| crystal | symmetry | theory | result |
|---|---|---|---|
| La3PdGe3 | Imm2 | DFT (r2SCAN) | stiffness coefficient c11 107 GPa; stiffness coefficient c12 48.3 GPa; stiffness coefficient c13 56.0 GPa; stiffness coefficient c22 113 GPa; stiffness coefficient c23 40.6 GPa; stiffness coefficient c33 126 GPa |
| YScRhZn | F-43m | DFT (r2SCAN) | lightness in the CIE L*a*b* color space 67; color coordinate a* 4; color parameter b* -3; metric chroma C*ab 5 |
| ZrV2Al5 | I4/mmm | DFT (r2SCAN) | ΔEf -0.40 eV per atom |
| YNi4Au3O12 | Im-3 | hybrid DFT (HSE06) | theoretical bandgap Eg for a single spin orientation 3.49 eV |
| Li4UPu3Se8 | R-3m | DFT (r2SCAN) | V/N 24.5 Å3/atom |
| LaMg2CrN4 | Pmn21 | DFT (r2SCAN) | distance between the nearest chromium and nitrogen atoms 1.78 Å; distance between the nearest magnesium and nitrogen atoms 2.07 Å; distance between the nearest lanthanum and nitrogen atoms 2.37 Å |
| Y5Pd2Al | I4/mcm | DFT (r2SCAN) | V/N 25.5 Å3/atom |
| Tl3BiPu2S6 | C2/m | r2SCAN+rVV10 shifted to the HSE06 gap | refractive index extrapolated to infinite wavelength 2.80; optical dielectric constant 7.83; optical constant n at 589 nm 3.04; zero-frequency electronic birefringence Δn(0) 0.057; birefringence at a wavelength of 589 nm 0.142; lowest photon energy with direct absorption coefficient α_dir ≥ 1 μm⁻¹ 1.91 eV |
| La6ZnBi2 | P-62m | r2SCAN+rVV10 | stiffness coefficient c11 69.3 GPa; stiffness coefficient c12 29.8 GPa; stiffness coefficient c13 33.9 GPa; stiffness coefficient c33 69.2 GPa; stiffness coefficient c44 28.7 GPa |
| Ba2CuScO4 | P4/mmm | r2SCAN + spin-orbit coupling | valence-band spin-splitting energy 0.00 meV; k-linear spin-splitting coefficient of the valence band 0.00 eV Å; conduction-electron spin splitting 0.00 meV; k-linear conduction-band spin-splitting coefficient 0.00 eV Å |
| HfRhIr | P63/mmc | DFT (r2SCAN) | reflectance at a wavelength of 450 nm 55 %; reflectance at a wavelength of 550 nm 47 %; reflectance at a wavelength of 633 nm 50 %; reflectance at a wavelength of 650 nm 50 % |
| Cu2Mn2O7 | Fdd2 | r2SCAN+U | E_above_hull 231 meV atom⁻¹; ρ 4.50 g/cm3 |
| Eu4NiTi3O12 | P-1 | r2SCAN+U | magnetic moment 1.20 μB per atom |
| Sr2Ag5Zn12 | R-3m | DFT (r2SCAN) | imaginary part of the dielectric constant due to interband transitions at 3 eV 6.9; imaginary part of the dielectric constant due to interband transitions at 5 eV 4.3 |
| Ba3BiFe2O8 | P-3m1 | r2SCAN+U | me* in the ab plane 0.70 mₑ; electron effective mass along c 10 mₑ |
| LiCaCrF6 | P-31c | r2SCAN+U | me* in the ab plane 22 mₑ; electron effective mass along c 28 mₑ |